When Pd4Au4Ge (space group I4/mmm) is calculated with r²SCAN, the formation energy from the elements is -0.11 eV atom⁻¹.